Computed values

| Compound | Case | Theory | Remark | log10(net TOF / s⁻¹) at 150 °C, without competing reactions | log10(net TOF / s⁻¹) at 250 °C, without competing reactions | log10(net TOF / s⁻¹) at 350 °C, without competing reactions |
|---|---|---|---|---|---|---|
| methylated a-SiO₂ (SiOCH model) with 2.8 Si-CH₃ and 1.4 OH per nm² | reaction O-H* + Ru(cymene)(chd) → O-Ru(chd)(cymene·H)* (Ru(cymene)(chd) = (1,3-cyclohexadiene)(p-cymene)ruthenium) at a full inhibitor layer of bis(dimethylamino)dimethylsilane (bound by SiMe2(NMe2)2 + H* → SiC4H12N* + C2H7N; 0.7 per nm²), 1.45 nm² cell, gas at 10 Pa | transition-state theory on r2SCAN+rVV10 | not checked against measurements; an unconfirmed saddle; one patch of a glass that a learned potential made; the product can fall back, so it assumes a further step that takes 1 s; the slab may have a lower form; with estimated vibrations | -20.7 | -19.8 | -19.3 |